Calculations on Ag3OsF8 (P2) with r2SCAN+rVV10 yield a hole eff. mass (11° from ab-plane normal) of 0.81 m0 and a hole band mass in a direction inclined at 11° to [100] of 0.94 m0.

Calculations on Mg2Co6C (Fm-3m) with r2SCAN yield a m(Mg) of -0.09 μ_B, a m(Co) of 1.30 μ_B and a m(C) of -0.07 μ_B.

Calculations on orthorhombic MgMnO4 (C222_1, no. 20) with r2SCAN yield a mean local plus induced spin moment per Mn atom of 1 μ_B.

With r2SCAN, we obtain for tetragonal CaGe2NiRh (I-4m2, no. 119) a hyperbolic bandwidth of 0.00 eV and a mean interband ε″ (800–2500 nm) of 29.

Calculations on orthorhombic AlGaMgO4 (Imma, no. 74) with r2SCAN yield an O 2p electron count per atom (filled states) of 5.2 and an O 2p-band center vs. VBM (occupied states) of -2.28 eV.

Calculations on tetragonal AlRh5Zn2 (I4/mmm, no. 139) with r2SCAN yield a reflectance at 450 nm of 63 %, a reflectance at 550 nm of 64 %, a reflectance at 633 nm of 70 % and a reflectance at 650 nm of 70 %.

With r2SCAN, we obtain for tetragonal Ag4In3Sr2Zn (P-4m2, no. 115) a DOS(EF) of 0.56 per eV per atom.

Calculations on tetragonal HfIr4Si3Y2 (P-4m2, no. 115) with r2SCAN yield a dip position in the reflection spectrum of 490 nm and a reflectivity at the dip wavelength of 41 %.